Calculated properties

[DD-r2SCANH with spin-orbit coupling] cubic Tl2CuScBr6 (thallium copper scandium bromide) in Fm-3m: DD-r²SCANH direct–fundamental gap difference E_g,dir − E_g = 0.00 eV
[r2SCAN] hexagonal Yb3Si5 (ytterbium silicide) in P-62m: bulk modulus = 48 GPa
[r2SCAN] monoclinic Y2Rh3Si5 (yttrium rhodium silicide) in C2/c: density = 6.40 g/cc, decomposition energy ΔE_d (compound minus competing phases) = -25 meV per atom, cohesive energy per atom = 5.82 eV atom⁻¹, electronic density of states at the Fermi level N(E_F) = 0.38 per eV per atom
[r2SCAN+rVV10] tetragonal KLiTe (potassium lithium telluride) in P4/nmm: density = 3.27 g/cc, decomposition energy ΔE_d (compound minus competing phases) = -69 meV per atom, cohesive energy per atom = 2.94 eV atom⁻¹
[r2SCAN+rVV10] rhombohedral Tl2AuBr3 (thallium gold bromide) in R-3: density = 8.06 g/cc, decomposition energy ΔE_d (compound minus competing phases) = 81 meV per atom, cohesive energy per atom = 2.77 eV atom⁻¹
[r2SCAN] tetragonal Ag3Sb (silver antimonide) in I4_1/amd: formation enthalpy = 0.06 eV atom⁻¹; vs observed: Ag3Sb (phase not stated): formation enthalpy = -23 kJ/mol (298 K)
[r2SCAN] hexagonal Na3B4N5 in P-6: magnetic moment per atom = 0.00 μB per atom
[r2SCAN+rVV10] tetragonal AcTeF in P4/nmm: magnetic moment per atom = 0.00 μB per atom
[r2SCAN+U] monoclinic Cs2FeO5SF in P2_1/m: highest magnetic moment on any atom = 3.86 μ_B, saturation magnetization = 0.00 T, energy of the lowest non-ferromagnetic order relative to the ferromagnetic state = -64 meV per magnetic atom
[r2SCAN] monoclinic La2ReO6 (lanthanum rhenium oxide) in P2_1/c: formation enthalpy = -2.90 eV atom⁻¹
[r2SCAN+rVV10] hexagonal dysprosium aluminate (DyAlO3) in P6_3cm: bulk modulus = 189 GPa
[r2SCAN+rVV10] hexagonal LaIBr in P6_3mc: highest magnetic moment on any atom = 0.34 μ_B, saturation magnetization = 0.00 T, energy of the lowest non-ferromagnetic order relative to the ferromagnetic state = -2 meV per magnetic atom
[r2SCAN] hexagonal Sr-Mn-Bi compound SrMn4Bi5 in P6_3/mmc: density = 8.35 g/cc, decomposition energy ΔE_d (compound minus competing phases) = 53 meV per atom, cohesive energy per atom = 2.83 eV atom⁻¹, electronic density of states at the Fermi level N(E_F) = 0.20 per eV per atom
[PBE] orthorhombic TlAg5S4 (thallium silver sulfide) in Cmc2_1: density = 6.63 g/cc, decomposition energy ΔE_d (compound minus competing phases) = 104 meV per atom, cohesive energy per atom = 2.71 eV atom⁻¹, electronic density of states at the Fermi level N(E_F) = 0.46 per eV per atom
[r2SCAN+rVV10] rhombohedral VReO6 (vanadium rhenium oxide) in R3: calculated E_g = 2.44 eV
[r2SCAN] SrPa2O6 in P-31m: magnetic moment per atom = 0.00 μB per atom